compound & symmetry & method & formation energy [eV/atom] \\
\hline
orthorhombic Ag$_2$Au$_2$Zn & Cmc2$_1$, orthorhombic & DFT (r2SCAN) & -0.1 \\
monoclinic KMgCrSe$_3$ & P2$_1$/m, monoclinic & r²SCAN+rVV10 & -1.2 \\
monoclinic Na$_6$ZnGe$_2$ & C2/m, monoclinic & DFT (r2SCAN) & -0.2 \\
trigonal Fr$_2$TiF$_6$ & P-3m1, trigonal & r²SCAN+U & -3.5 \\